First-principles data

Within r²SCAN+U, from the elastic constants, LiCoSiO₄ [P4₁22] is found to have a longitudinal sound speed of a polycrystal of 8.85 km/s, a shear sound speed of a polycrystal of 5.13 km/s and a Debye temperature from the elastic constants of 823 K.
NaCuO2 [Pnnm] was studied in r²SCAN+U, from the elastic constants, where its longitudinal sound speed of a polycrystal equals 5.36 km/s, its shear sound speed of a polycrystal equals 2.98 km/s and its Debye temperature from the elastic constants equals 410 K.